1. ZrTiN2 (R-3m): GGA-PBE volume 11 Å³ per atom
2. AsB3Ga2N4 (R3m): PBE+D3 electronic DOS in a window of about ±0.2 eV centered on the Fermi energy 0.134 states/eV per atom
3. LuMgO4Sc (Aem2), 6 GPa: RPBE volume 12 Å³ per atom
4. Fe2Ni3Pt3 (Cmmm): revPBE total magnetic moment per atom 1.2 μB/atom
5. BaCaO6Ti2 (P4/mmm): HSE06+D3(BJ) calculated smallest valence-to-conduction band gap at the same k-point 3.479 eV
6. CdMoO6Te, 2D slab, uniaxial strain of -3% in the sheet plane, transverse to the shortest primitive vector: PBE0@PBE electron affinity 4.0 eV
7. MgZnSe2 (P3m1), -1.6% biaxial strain in the (0001) plane: PBE0@PBE calculated smallest valence-to-conduction band gap at the same k-point 3.422 eV
8. Ge2TaV (R-3m): MACE-MPA-0 (machine-learned potential) shear modulus (VRH average) 54.29 GPa, Young's modulus E in the Hill approximation 143.6 GPa, elastic stiffness c11 220.1 GPa, elastic stiffness c12 88.75 GPa, elastic stiffness c13 114.7 GPa, elastic stiffness c33 151.7 GPa
9. cubic SrZrO3 (Pm-3m): HSE06@PBE calculated smallest valence-to-conduction band gap at the same k-point 5.587 eV
10. AsS3Tl3 (R3m), +2% biaxial strain in (11-20), no Poisson relaxation: rSCAN hole effective mass mh* harmonically averaged over directions 0.491 m_0
11. AlGaS3 (R-3): SevenNet-l3i5 (machine-learned potential) bulk modulus 90 GPa
12. PdPtSi (Amm2), (001) plane strained biaxially by +1.6%: GGA-PBEsol cell parameter a 3.611 Å, b lattice parameter 11.24 Å, c-axis lattice parameter 6.341 Å, crystallographic density Dx 12.76 g/cm3, mean NN distance 2.430 Å, minimum first-shell coordination distance d_min of Pd 2.384 Å
13. rutile-type ruthenium dioxide, (001) plane strained biaxially by +1.2%: GGA-PBEsol electronic DOS in a window of about ±0.2 eV centered on the Fermi energy 0.611 states/eV per atom, energy relative to the unstrained structure 3.467 meV/atom, mean biaxial stress (tension positive) 4.743 GPa
14. TiW4 (R-3m): PET-OMat-S (machine-learned potential) softest optical mode frequency at q = 0 (negative if unstable) 152.3 cm-1
15. chalcopyrite MgP2Sn: RPBE hole effective mass mh* harmonically averaged over directions 0.272 m_0
16. O4RuTi (Cmmm): PET-OMat-S (machine-learned potential) (remark: without LO-TO splitting) highest phonon wavenumber at q = 0 (without LO–TO splitting) 707 cm-1
17. C4GeSi3 (P3m1), -1.5% biaxial strain in (0001), no Poisson relaxation: HSE06@PBE calculated smallest valence-to-conduction band gap at the same k-point 4.390 eV
18. MoO6W (Cmm2): r²SCAN (remark: doubtful) electron effective mass m* 0.43 m_0
19. cesium antimonide (Cs3Sb) (Fm-3m), 2 GPa: PBE+D3 volume 42 Å³ per atom
20. C2SiTi (P3m1): MACE-MPA-0 (machine-learned potential) volume 12 Å³ per atom
21. Al3La2O9Y (P4/mmm), (001) plane strained biaxially by +1.5%: r²SCAN energy relative to the unstrained structure 5.914 meV/atom, mean biaxial stress (tension positive) 5.806 GPa
22. tetragonal bismuth oxyiodide, (001) plane strained biaxially by -0.8%: PBE+D3(BJ) cell parameter a 3.969 Å, c-axis lattice parameter 9.192 Å, crystallographic density Dx 8.070 g/cm3, mean NN distance 2.684 Å, minimum first-shell coordination distance d_min of I 3.359 Å, longest center-to-vertex distance in the I coordination polyhedron 4.347 Å; vs lab value: unstrained BiOI (P4/nmm): density = 7.922 g/cm³; unstrained BiOI (tetragonal, P4/nmm): a = 3.984, c = 9.128 Å
23. Al4In2NSb5 (P3m1), 1.5 GPa: DFT-LDA electronic DOS in a window of about ±0.4 eV centered on the Fermi energy 0.141 states/eV per atom
24. AgBrClLi (P4/mmm): PBE+D3 hole effective mass mh* harmonically averaged over directions 0.553 m_0, shear modulus (VRH average) 13.52 GPa, Young's modulus E in the Hill approximation 36.30 GPa, elastic stiffness c11 57.07 GPa, elastic stiffness c12 29.65 GPa